Simulation summary

* anatase-phase TiO<sub>2</sub> (space group I41/amd) with 0.781% of the O atoms replaced by H (4.6×10²⁰ cm⁻³), periodic array of neutral dopants, at the undoped r2SCAN lattice, site symmetry mm2: DFT-r2SCAN (remark: not checked against measurements) mean nearest-neighbor distance of H 2.041 Å, shortest nearest-neighbor distance of H 2.016 Å, longest nearest-neighbor distance of H 2.090 Å, displacement of H from the lattice site 0.01 Å, mean nearest-neighbor distance of the replaced atom in the undoped host 1.951 Å